the gas-phase reaction Mo(CO)5(CNMe) → Mo(CO)5 + CNMe (CNMe: methyl isocyanide) was studied in a collision-limit estimate on PBE0-D3(BJ) (remark: not checked against measurements), where its log10 of an upper bound on the high-pressure rate constant in s⁻¹ at 200 °C equals -2.9, its log10 of an upper bound on the high-pressure rate constant in s⁻¹ at 300 °C equals 0.7 and its log10 of an upper bound on the high-pressure rate constant in s⁻¹ at 400 °C equals 3.3.

Within a collision-limit estimate on r²SCAN-D4//PBE0-D3(BJ), the gas-phase reaction LaCp2Me → LaCp2 + Me (remark: not checked against measurements) is found to have a log10 of an upper bound on the high-pressure rate constant in s⁻¹ at 200 °C of -8.8, a log10 of an upper bound on the high-pressure rate constant in s⁻¹ at 300 °C of -4.2 and a log10 of an upper bound on the high-pressure rate constant in s⁻¹ at 400 °C of -0.9.

the gas-phase reaction [Li(OMe)]2 → 2 Li(OMe) was studied in a collision-limit estimate on ωB97M(2)//PBE0-D3(BJ) (remark: not checked against measurements), where its log10 of an upper bound on the high-pressure rate constant in s⁻¹ at 400 °C equals -1.3.

Within a collision-limit estimate on ωB97M-V//PBE0-D3(BJ), the gas-phase reaction Ta(GeH3)Cl4 → TaCl4 + GeH3 (remark: not checked against measurements) is found to have a log10 of an upper bound on the high-pressure rate constant in s⁻¹ at 200 °C of 0.3.

Within a collision-limit estimate on ωB97M(2)//PBE0-D3(BJ), the gas-phase reaction MgCp(CF3) → MgCp + CF3 (remark: not checked against measurements) is found to have a log10 of an upper bound on the high-pressure rate constant in s⁻¹ at 200 °C of -13.0, a log10 of an upper bound on the high-pressure rate constant in s⁻¹ at 300 °C of -7.5 and a log10 of an upper bound on the high-pressure rate constant in s⁻¹ at 400 °C of -3.7.

Within a collision-limit estimate on r²SCAN-D4//PBE0-D3(BJ), the gas-phase reaction WOCl4(AsH3) → WOCl4 + AsH3 (remark: not checked against measurements; at the collision or kT/h limit) is found to have a log10 of an upper bound on the high-pressure rate constant in s⁻¹ at 200 °C of 13.0.

the gas-phase reaction Sc(C5Me5)3 → Sc(C5Me5)2 + C5Me5 was studied in a collision-limit estimate on ωB97M(2)//PBE0-D3(BJ) (remark: not checked against measurements), where its log10 of an upper bound on the high-pressure rate constant in s⁻¹ at 200 °C equals 5.2, its log10 of an upper bound on the high-pressure rate constant in s⁻¹ at 300 °C equals 8.2 and its log10 of an upper bound on the high-pressure rate constant in s⁻¹ at 400 °C equals 10.3.

Within a collision-limit estimate on r²SCAN-D4//PBE0-D3(BJ), the gas-phase reaction AuMe3(PF3) → AuMe3 + PF3 (remark: not checked against measurements) is found to have a log10 of an upper bound on the high-pressure rate constant in s⁻¹ at 200 °C of 5.5, a log10 of an upper bound on the high-pressure rate constant in s⁻¹ at 300 °C of 7.8 and a log10 of an upper bound on the high-pressure rate constant in s⁻¹ at 400 °C of 9.4.

Within a collision-limit estimate on PBE0-D3(BJ), the gas-phase reaction NbCl5(PH3) → NbCl5 + PH3 (remark: not checked against measurements) is found to have a log10 of an upper bound on the high-pressure rate constant in s⁻¹ at 200 °C of 10.5, a log10 of an upper bound on the high-pressure rate constant in s⁻¹ at 300 °C of 11.6 and a log10 of an upper bound on the high-pressure rate constant in s⁻¹ at 400 °C of 12.4.

Within a collision-limit estimate on CCSD(T)//PBE0-D3(BJ), the gas-phase reaction ReCp(CO)2(NCMe) → ReCp(CO)2 + MeCN (NCMe: acetonitrile) (remark: not checked against measurements) is found to have a log10 of an upper bound on the high-pressure rate constant in s⁻¹ at 200 °C of -1.0 and a log10 of an upper bound on the high-pressure rate constant in s⁻¹ at 300 °C of 2.3.

Within a collision-limit estimate on r²SCAN-D4//PBE0-D3(BJ), the gas-phase reaction Mg(hmds)2 → Mg(hmds) + hmds (hmds: bis(trimethylsilyl)amido) (remark: not checked against measurements) is found to have a log10 of an upper bound on the high-pressure rate constant in s⁻¹ at 200 °C of -22.8, a log10 of an upper bound on the high-pressure rate constant in s⁻¹ at 300 °C of -15.2 and a log10 of an upper bound on the high-pressure rate constant in s⁻¹ at 400 °C of -9.9.

the gas-phase reaction TaF5(AsH3) → TaF5 + AsH3 was studied in a collision-limit estimate on r²SCAN-D4//PBE0-D3(BJ) (remark: not checked against measurements; at the collision or kT/h limit), where its log10 of an upper bound on the high-pressure rate constant in s⁻¹ at 300 °C equals 13.1.

the gas-phase reaction W(CO)5(PH3) → W(CO)4(PH3) + CO was studied in a collision-limit estimate on ωB97M-V//PBE0-D3(BJ) (remark: not checked against measurements), where its log10 of an upper bound on the high-pressure rate constant in s⁻¹ at 200 °C equals -2.1, its log10 of an upper bound on the high-pressure rate constant in s⁻¹ at 300 °C equals 1.5 and its log10 of an upper bound on the high-pressure rate constant in s⁻¹ at 400 °C equals 4.0.

Within a collision-limit estimate on ωB97M(2)//PBE0-D3(BJ), the gas-phase reaction Ru(CO)4 → Ru(CO)3 + CO (remark: not checked against measurements) is found to have a log10 of an upper bound on the high-pressure rate constant in s⁻¹ at 200 °C of -0.8.

the gas-phase reaction [Zn(OMe)2]2 → 2 Zn(OMe)2 was studied in a collision-limit estimate on PBE0-D3(BJ) (remark: not checked against measurements), where its log10 of an upper bound on the high-pressure rate constant in s⁻¹ at 200 °C equals 0.8, its log10 of an upper bound on the high-pressure rate constant in s⁻¹ at 300 °C equals 4.0 and its log10 of an upper bound on the high-pressure rate constant in s⁻¹ at 400 °C equals 6.2.

Within a collision-limit estimate on ωB97M-V//PBE0-D3(BJ), the gas-phase reaction [Ag(Me-amd)]2 → 2 Ag(Me-amd) (Me-amd: N,N'-dimethylacetamidinato) (remark: not checked against measurements; unsure, as CCSD(T) disagrees) is found to have a log10 of an upper bound on the high-pressure rate constant in s⁻¹ at 400 °C of -0.5.